formula & case & method & remark & shift in the O K-edge absorption threshold with respect to the same atom without the defect [eV] & O K-edge absorption centroid shift relative to the same atom without the defect [eV] \\
\hline
low-density amorphous InGaZnO$_{4}$ (4.75 g/cm³) & O atom (of a hydroxyl; neighbours Zn at 2.03 Å (which has 4 O), Zn at 2.09 Å (4 O), In at 2.15 Å (5 O); H at 0.980 Å; 0.98 Å from the defect) at interstitial H (charge +1; as a hydroxyl; nearest metals Zn at 2.4 Å, In at 2.5 Å, Zn at 2.8 Å, Zn at 2.9 Å and Ga at 3.2 Å) & LAK with a full core hole on r2SCAN geometries & such values missed their lab check; a learned potential made the glass; includes a lasting rearrangement of the glass & 1.80 & 0.81 \\